Calculated properties

HSE06 on r²SCAN geometries gives an O atom (bonded to 1 In and 3 Ga; to 1 In and 2 Ga without the defect; 2.99 Å from the defect) at an O vacancy holding two H (charge 0; as two H on metals; the missing O was bonded to 3 Ga; nearest metals Ga at 1.9 Å, Ga at 2.3 Å, Ga at 2.4 Å, Ga at 2.9 Å and Ga at 3.0 Å) in amorphous In-Ga oxide (In:Ga = 1:2) (remark: such values missed their lab check; a learned potential made the glass) a quadrupole coupling C_Q of ¹⁷O of 3.56 MHz.